First-principles data

Crystal  Space group  Case  Theory  Calculated lowest direct band-gap energy E_dir [eV]
tetragonal Na2SrBiF  P4/mmm, #123  -  evGW0@r2SCAN  1.569
monoclinic ordered In0.75Ga0.25P0.5Sb0.5  Cm, #8  under 2 GPa pressure  DFT-HSE06  0.476
trigonal MgIn2SnO6  P-3m1, #164  -  r2SCAN+rVV10  0.556
tetragonal ordered Mg0.4Cd0.2Zn0.4S  I-4m2, #119  -1.5% (001) biaxial strain  r2SCAN+D4  2.812
Ga6P3SbAs2  Cm  -  HSEsol  0.937
rhombohedral ordered Sn0.5Ge0.5Se0.5Te0.5  R3m, #160  -  DFT-HSE06  0.728
Sc3InO6  P-3m1  -  GW (G0W0@HSE06)  4.838
tetragonal SrAl2S4  I422, #97  -  DFT-HSE06  5.033